With r²SCAN molecular dynamics, we obtain for one impact of a neutral 50 eV Ne atom on bare m-HfO2(-111) surface (perpendicular impact on a slab at 0 K, lateral offsets of 0.80 Å from O lying 1.2 Å below the uppermost host atom and 1.59 Å from Hf lying 1.2 Å below it, depth negative above that atom) (remark: one trajectory, not a mean) a depth of the projectile (at 16.7 fs) of 0.77 Å, a depth of the projectile (at 22.2 fs) of 1.34 Å, a depth of the projectile (at 93.9 fs) of 2.93 Å, a depth of the projectile (at 212.1 fs) of 2.67 Å, a depth of the projectile (at 327.9 fs) of 3.06 Å and a depth of the projectile (at 513.9 fs) of 2.67 Å.
With HSE06-D3(BJ)//r²SCAN+rVV10 with a ωB97M-V cluster correction, we obtain for the etch step (*O)3SiF + CF2(g) → (*O)2SiF-CF2-*O (CF2 inserting into the Si-O back bond) on a-SiO2 with F at an areal density of 4.1 × 10¹⁴ cm⁻² (site Si initially bonded to F (1.56 Å), O (1.61 Å), O (1.62 Å) and O (1.64 Å), breaking the 1.62 Å bond, 1.45 nm² cell) (remark: r2SCAN+rVV10 missed its lab check on barriers; one patch of a glass that a learned potential made; one site of one small amorphous model; the surface is metastable, as it has a lower form) an activation barrier (from the adsorbed state) of 0.88 eV, a transition-state energy (relative to the separated reactants) of 0.61 eV, a reverse barrier of 1.78 eV and an overall barrier (largest rise from any state to a later one) of 0.88 eV.